formula, space group, system, functional, remark, result, observed
Ca5As4P4, C2/m, "(010) surface, 12.1-Å-thick slab", HISS, -, electron affinity (EA) 2.02 eV, -
Ca3Pd2Ga3Ge, P31m, "neutral antisite Ge on the Ga sublattice (Ge_{Ga}), supercell of 27 atoms", WC, -, average DOS within approximately ±0.4 eV of the Fermi level 0.396 states/eV per atom, -
SrAg3Al2, Cmcm, "neutral interstitial N (N_{i}), supercell of 24 atoms", r2SCAN meta-GGA, -, average DOS within approximately ±0.4 eV of the Fermi level 0.324 states/eV per atom, -
CuCdHgAlSe4, I-4, -, DFT-LDA, -, volume 23.8 Å^3/atom, -
La6CN2, P-1, "(110) surface, 9.2 Å film", OFR2, -, workfunction 2.62 eV, -
SrZn3Ga, I4mm, "neutral Ga vacancy, 25-atom cell, from the pure elements", WC, doubtful: it includes the strain energy of another functional's geometry, energy of formation 1.95 eV, -
Co6Pd3PtNi6, Fmm2, -, PET-OMat-S (machine-learned potential), -, compression modulus 175 GPa, -
LaPt2Zn2, P4/mmm, "neutral Pt vacancy, 30-atom cell, from the pure elements", MACE-MPA-0 (machine-learned potential), -, energy of formation 2.06 eV, -
Nb4AlC2As, P-6m2, "(11-20) surface, 4.8-Å-thick slab", HSE12s, doubtful: it includes the strain energy of another functional's geometry, specific surface energy 2.53 J/m2, -
Rh3Sn4, R-3m, "(10-11) surface, 7.0-Å-thick slab", vdW-DF-C09, doubtful: it includes the strain energy of another functional's geometry, specific surface energy 1.18 J/m2, -
Au8Al, I4/mmm, "(101) surface, 14.4 Å film", EAM (force field), -, specific surface energy 1.09 J/m2, -
BaNiCu2, R3m, "neutral antisite Cu on the Ni sublattice (Cu_{Ni}), 32-atom simulation cell, with respect to the elemental phases", DFT (PBEsol), -, energy of formation 0.00 eV, -
CaV3Sb4, Fmmm, "W substituting for V (site 1 of 2), 1 in 12", HSE06 hybrid DFT, -, average DOS within approximately ±0.4 eV of the Fermi level 0.556 states/eV per atom, -
In12C2P3N, P1, -, PET-MAD-S 1.6 (machine-learned potential), -, volume 20.8 Å^3/atom, -
Ca3N2, C2/m, -, HSE06 hybrid DFT, -, calculated electronic band gap 2.38 eV, "Ca3N2 (α, anti-bixbyite, Ia-3): band gap = 1.55 eV"
BaEu3H4Cl4, I4mm, -, HSE06 hybrid DFT, -, me* 0.54 mₑ, -